First-principles data

crystal  symmetry  system  theory  remark  ω_max(Γ) [cm-1]
CaYCuGa  F-43m  -  r2SCAN meta-GGA  without LO-TO splitting  205
Co4ScTi  F-43m  -  r2SCAN meta-GGA  without LO-TO splitting  350
Hf2S2Se4W  C2  -  rVV10  without LO-TO splitting  305
Ag4O3S3  P1  -1% biaxial strain parallel to (100)  r2SCAN meta-GGA  without LO-TO splitting  525
Na2RbSe4Ta  I-42m  8 GPa  r2SCAN+D3(BJ)  without LO-TO splitting  301
AlIn3N5Sc  R3m  -  SevenNet-l3i5 (machine-learned potential)  without LO-TO splitting  703
ZrAu2Ga  Fm-3m  -  DFT (PBEsol)  without LO-TO splitting  142
TaCu5  P-62m  -  PET-MAD-S 1.6 (machine-learned potential)  without LO-TO splitting  229
CPbSi4  Imm2  -  r2SCAN meta-GGA  without LO-TO splitting  632
AlIn3Te4  Pm-3m  -  PET-OMat-S (machine-learned potential)  without LO-TO splitting  116
Al3AsBP3  Pmm2  -  DFT (PBEsol)  without LO-TO splitting  620
Al3NiW2  R-3m  -4.5% axial strain in the [0001] direction  HSE06 hybrid DFT  without LO-TO splitting  589